Simulation summary

| Crystal | Symmetry | Case | Method | Remark | ¹⁷O Fermi contact term [MHz] | Anisotropic ¹⁷O hyperfine coupling constant b (A∥ = a + 2b) [MHz] | Electric quadrupole interaction constant eQV_zz/h of O-17 [MHz] | η | Site spin magnetisation (Voronoi-cell integration) [electrons] | PAW-sphere s spin population of the atom [electrons] |
|---|---|---|---|---|---|---|---|---|---|---|
| monoclinic HfO2 | P21/c | Al on Hf's site next to Zr on Hf's site, charge 0, spin 1/2, about C1 symmetry, nucleus: O with 3 Hf at 2.04 to 2.17 Å, 2.74 Å from the atom with the most spin | HSE06 | a lower, rearranged state exists | -8.88 | -7.09 | 1.24 | 0.76 | 0.039 | 0.001 |